compound  symmetry  experimental value  method  bulk elastic modulus [GPa]
cobalt bromide  #164  bulk modulus = 24.9 GPa  r2SCAN+U+rVV10  26
Ba2Cu(BO3)2  C2/m  -  r2SCAN  73